First-principles data

r2SCAN+rVV10 shifted to the HSE06 gap gives monoclinic Cs3Np2RbSe6 in C2/m a calculated absorption onset energy minus bandgap of 0.16 eV, a direct absorption edge (α = 10 μm⁻¹) of 2.98 eV, an α at 589 nm (direct transitions only) of 4.6 per μm and an ideal solar cell efficiency for a 0.5 μm thick absorber with direct absorption only of 22.9 %.